Computed values

We ran r2SCAN+rVV10 on initially bare Au(100), after adsorbing 17.8 Br per nm² (1.34 nm² cell) (remark: a rebuilt layer, which a real surface needn't reach) and found that its back bonds broken per computational cell is 54. When the pristine monoclinic ZrO<sub>2</sub>(-111) slab after adding 10.5 HF per nm² as adsorbate (1.33 nm² supercell) is calculated with r2SCAN+rVV10 (remark: a rebuilt layer, which a real surface needn't reach), the back bonds broken per computational cell is 14. We ran r2SCAN+rVV10 on a restructured bare (001) surface of monoclinic HfO<sub>2</sub> following exchange of 0.9 oxygen atoms per nm² for 2 Cl apiece (1.05 nm² supercell) and found that its back bonds broken per computational cell is 0.0. We ran r2SCAN+rVV10 on GaN(0001) after 7.6 HCl per nm² adsorb on a surface having three Ga–OH and one Ga–H<sub>2</sub>O per four top-layer Ga atoms (1.05 nm² supercell) (remark: a rebuilt layer, which a real surface needn't reach; the polar slab has an unscreened field; the starting surface has a lower form) and found that its back bonds broken per computational cell is 6. We ran r2SCAN+rVV10 on initially bare Ge(100), with buckled dimers (p(2×2)), after adsorbing 0.8 HCl per nm² (1.28 nm² cell) and found that its back bonds broken per computational cell is 0.0. We ran r2SCAN+rVV10 on restructured a-Al<sub>2</sub>O<sub>3</sub> with OH groups after adsorption of 5.4 HF molecules per nm² (1.11 nm² supercell) (remark: a rebuilt layer, which a real surface needn't reach; one patch of a glass that a learned potential made) and found that its back bonds broken per computational cell is 8. When initially bare Si(100), with buckled dimers (p(2×2)), after adsorbing 8.5 H per nm² (1.18 nm² cell) is calculated with r2SCAN+rVV10 (remark: a rebuilt layer, which a real surface needn't reach), the back bonds broken per computational cell is 1. When F adsorbed on clean Ru(0001), coverage 23.8 nm⁻² (0.76 nm² supercell) is calculated with r2SCAN+rVV10 (remark: a rebuilt layer, which a real surface needn't reach), the back bonds broken per computational cell is 17.